DFT results

Calculations on an Al-for-Ga substitution complexed with an O vacancy defect in InGaZnO₄ (IGZO) (P2/m) (ordered cation arrangement, O site bonded to 1 Ga and 3 In at 2.15 Å on average, net magnetization 0 μB (q = +2), 1 μB (q = +1)) with hybrid DFT (HSE06) (remark: one charge is never the lowest (negative U); the pair isn't bound at some charges; such barriers missed their lab check, and real ones can be far lower) yield a hole capture barrier E_b (classical, CCD, initial charge state q = +1) of 0.90 eV.